DFT results

We ran PBE0-D3(BJ) on gaseous AlCp3 and found that its shortest Al-C bond length (center to ligand) is 2.033 angstrom, its longest Al-C bond length, centre to ligand is 3.364 angstrom, its IAO atomic charge at the Al centre is 1.16 e and its net atomic charge of the central aluminum atom by Bader partitioning is 2.28 e.
When gaseous AlMe2(vinyl) is calculated with PBE0-D3(BJ), the shortest Al-C bond length (center to ligand) is 1.949 angstrom, the longest Al-C bond length, centre to ligand is 1.954 angstrom, the IAO atomic charge at the Al centre is 1.14 e and the net atomic charge of the central aluminum atom by Bader partitioning is 2.30 e.
We ran ωB97X-D3(BJ) on gaseous AlCpMe2 (name: (cyclopentadienyl)dimethylaluminium) and found that its min. Al-C distance (centre to ligand) is 1.963 angstrom, its longest centre–ligand distance r_max(Al–C) is 2.338 angstrom, its C-Al-C bond angle is 111 °, its smallest C–Al–Cp(centroid) angle is 123 ° and its largest C–Al–Cg angle (Cg = Cp ring centroid) is 126 °.
When gaseous AlMe2(dmp) (name: (3-dimethylaminopropyl)dimethylaluminium) is calculated with ωB97X-D3(BJ), the min. Al-C distance (centre to ligand) is 1.979 angstrom, the longest centre–ligand distance r_max(Al–C) is 1.998 angstrom, the internuclear separation R(Al–N) is 2.074 angstrom, the smallest C–Al–C bond angle is 115 °, the ∠(C–Al–C)_max is 121 ° and the smallest carbon–aluminum–nitrogen angle is 89 °.
When gaseous AlEt3(CO) is calculated with PBE0-D3(BJ), the shortest Al-C bond length (center to ligand) is 1.982 angstrom, the longest Al-C bond length, centre to ligand is 2.194 angstrom, the IAO atomic charge at the Al centre is 0.92 e and the net atomic charge of the central aluminum atom by Bader partitioning is 2.31 e.
We ran ωB97X-D3(BJ) on gaseous AlCpH2⁻ (doublet, rearranged, anion of: (cyclopentadienyl)dihydridoaluminium) (remark: the ion is at best metastable) and found that its shortest Al–C distance is 2.139 angstrom and its shortest Al–H distance is 1.616 angstrom.
When gaseous [Al(iBu)3]2 is calculated with PBE0-D3(BJ), the shortest Al-C bond length (center to ligand) is 1.979 angstrom, the longest Al-C bond length, centre to ligand is 2.203 angstrom, the IAO atomic charge at the Al centre is 0.94 e, the net atomic charge of the central aluminum atom by Bader partitioning is 2.32 e and the separation of the two central atoms is 2.577 angstrom.
When gaseous AlMe(O2CH)⁻ (singlet, rearranged, anion of: (formato)(methyl)aluminium) is calculated with ωB97X-D3(BJ), the shortest Al–C distance is 2.028 angstrom and the shortest Al–O distance is 1.875 angstrom.
When gaseous AlMe2(CH2SiMe3) (name: dimethyl(trimethylsilylmethyl)aluminium) is calculated with ωB97X-D3(BJ), the min. Al-C distance (centre to ligand) is 1.945 angstrom, the longest centre–ligand distance r_max(Al–C) is 1.958 angstrom and the C-Al-C bond angle is 120 °.
We ran PBE0-D3(BJ) on gaseous Al(MeCp)I2 and found that its shortest Al-C distance from center to ligand is 2.202 angstrom, its longest Al-C bond length from the central atom to a ligand is 2.251 angstrom, its bond length between the central Al atom and the ligand I atom is 2.521 angstrom, its IAO atomic charge at the Al centre is 0.77 e and its Q_Bader(Al), central atom is 2.27 e.
When gaseous Al(MeCp)Me⁺ (singlet, cation of: methyl(methylcyclopentadienyl)aluminium) is calculated with ωB97X-D3(BJ), the min. Al-C distance (centre to ligand) is 1.910 angstrom, the longest centre–ligand distance r_max(Al–C) is 2.143 angstrom and the C-Al-MeCp angle is 179 degrees.
We ran ωB97X-D3(BJ) on gaseous AlMe2(OCH2CF3)⁻ (doublet, anion of: dimethyl(2,2,2-trifluoroethoxo)aluminium) and found that its min. Al-C distance (centre to ligand) is 1.996 angstrom, its longest centre–ligand distance r_max(Al–C) is 2.009 angstrom, its internuclear separation R(Al–O) is 1.798 angstrom, its C-Al-C bond angle is 113 °, its smallest carbon–aluminum–oxygen angle is 106 ° and its largest carbon–aluminum–oxygen bond angle is 108 °.
When gaseous AlEt3⁺ (doublet, cation of: triethylaluminium) is calculated with ωB97X-D3(BJ), the min. Al-C distance (centre to ligand) is 1.931 angstrom, the longest centre–ligand distance r_max(Al–C) is 2.213 angstrom, the smallest C–Al–C bond angle is 106 ° and the ∠(C–Al–C)_max is 145 °.
When gaseous AlMe2(iPr) is calculated with PBE0-D3(BJ), the shortest Al-C bond length (center to ligand) is 1.959 angstrom, the longest Al-C bond length, centre to ligand is 1.976 angstrom, the IAO atomic charge at the Al centre is 1.15 e and the net atomic charge of the central aluminum atom by Bader partitioning is 2.29 e.
When gaseous AlMe3(NH3)⁺ (doublet, cation of: amminetrimethylaluminium) is calculated with ωB97X-D3(BJ), the min. Al-C distance (centre to ligand) is 1.931 angstrom, the longest centre–ligand distance r_max(Al–C) is 2.338 angstrom, the internuclear separation R(Al–N) is 2.021 angstrom, the smallest C–Al–C bond angle is 99 °, the ∠(C–Al–C)_max is 137 ° and the smallest carbon–aluminum–nitrogen angle is 99 °.
When gaseous Al(C2H5)2(MeCp) is calculated with PBE0-D3(BJ), the shortest Al-C distance from center to ligand is 1.980 angstrom, the longest Al-C bond length from the central atom to a ligand is 2.331 angstrom, the IAO atomic charge at the Al centre is 1.12 e and the Q_Bader(Al), central atom is 2.31 e.